Calculated properties

tetragonal Ba2YCu3O6; derived from displacements and Berry phases for the dielectric response (r2SCAN+U); lowest IR-active phonon frequency: 97 1/cm
Sr2PtGe2 [Immm]; r2SCAN meta-GGA; heat of formation: -0.8 eV per atom
A-site-ordered perovskite NdCu3Fe4O12, gap: HSE06, wavelength: 589, thickness: 30; an independent-particle absorption spectrum (r2SCAN+U, shifted to HSE06's gap) (remark: 4f levels left out); computed absorption onset relative to the band gap: 0.01 eV; n at 589 nm: 4.15; birefringence (λ = 589 nm): 0.000
orthorhombic ScInS3 [#36]; r2SCAN meta-GGA; magnetic moment per atom: 0.0 μ_B/atom